With DFT (r2SCAN), we obtain for SrBiO2I [Cmcm] a heat of formation of -2.1 eV per atom.